Calculated properties

| Formula | Space group | System | Method | Remark | Result |
|---|---|---|---|---|---|
| Ni$_2$ZnSnPb$_3$ | #8 | - | PBEsol | - | calculated band gap 0.00 eV |
| Mg2Pt4Pd2B | - | (101) film, about 9 Å thick ({111} on the underlying cubic axes), with Ag for the outermost Mg | PBEsol+DMFT | - | calculated band gap 0.00 eV |
| MnPt$_4$Fe$_2$Co$_3$ | #10 | - | PET-OMat-S (machine-learned potential) | - | transverse speed of sound in a polycrystal 2.299 km/s; elastic Debye temperature 320.6 K |
| Y$_3$CuAl$_5$ | - | thin (10-10)-oriented layer, about 12 Å thick (on the ordered crystal's own axes), with Lu for the outermost Y | r2SCAN | - | density of states within about 0.2 eV of the Fermi level 0.408 states/eV per atom |
| SrCoGa$_5$ | #123 | lanthanum dopant on a strontium site, 1 in 4 | HSE06 | - | density of states within about 0.4 eV of the Fermi level 0.293 states/eV per atom |
| Al$_5$BN$_3$As$_3$ | #156 | neutral missing aluminum atom (site 5 of 5), 48-atom cell | r2SCAN | - | density of states within about 0.4 eV of the Fermi level 0.078 states/eV per atom |
| CsGaBiH | P3m1 | - | r2SCAN | - | elastic constant C44 13.51 GPa; Poisson's ratio (Hill average) 0.254; longitudinal speed of sound in a polycrystal 2.709 km/s; transverse speed of sound in a polycrystal 1.555 km/s; elastic Debye temperature 165.4 K |
| Zn$_2$GeSi$_2$O$_8$ | #12 | - | LDA | doubtful: it includes the strain energy of another functional's geometry | formation energy -2.39 eV per atom |
| SnFBr | P21/m | sheet, 3 layers | rVV10 | - | cleavage energy 0.54 J/m² |
| Sc$_8$As$_3$Te$_3$Se | #166 | - | r2SCAN+SOC | - | density of states within about 0.4 eV of the Fermi level 0.518 states/eV per atom |
| Sr$_5$Al$_5$Sn | #187 | - | SCAN+rVV10 | doubtful | density of states within about 0.4 eV of the Fermi level 0.365 states/eV per atom |
| ordered InAs$_{0.2}$Sb$_{0.8}$ | #8 | (010) surface plane, 4.6 Å film | r2SCAN | - | surface energy 0.38 J/m² |